formula & space group & system & method & result \\
\hline
Hf2Ti3CN4 & R3m & +2.25% shear strain between [0001] and [1-100] & SevenNet-l3i5 (machine-learned potential) & energy relative to the unstrained cell 2.663 meV/atom; shear stress 3.586 GPa \\
CoFe$_{2}$O$_{4}$ & Fd$\bar{3}$m, #227 & +1% biaxial strain in the (001) plane & SevenNet-0 (machine-learned potential) & energy relative to the unstrained cell 1.012 meV/atom; mean in-plane stress, positive in tension 1.419 GPa \\